crystal & case & method & remark & result \\
\hline
InGaZnO4 in the amorphous state & 11 O atoms (those within 4 Å of the defect) at an O vacancy (charge +2; the missing O was bonded to 2 In, 1 Ga and 1 Zn; nearest metals In at 2.3 Å, Zn at 2.4 Å, In at 2.5 Å, Ga at 2.8 Å and Zn at 3.3 Å) & r2SCAN meta-GGA & not checked against measurements; a learned potential made the glass; without the cell's charged background, about 0.2 eV higher per unit of positive charge & mean initial-state O 1s binding-energy shift (relative to the same atoms without the defect) 0.17 eV \\
α-cristobalite SiO2(101) with 4.9 single silanols per nm² & O atom (in CHNO; bonded to C; accepting 2 H bonds from O) of reacted HNCO (turned into CH2NO2 (with OH from the slab, on Si)), coverage 0.61 per nm² & HSE06 ΔSCF on r2SCAN+rVV10 geometries & its lab check passed, but had no case like this; other products may be lower & core-level O 1s binding energy (from the vacuum level of the adsorbate-free surface, calibrated to one measured line) 537.86 eV; core-level O 1s binding-energy shift (relative to the substrate's own line) -0.09 eV \\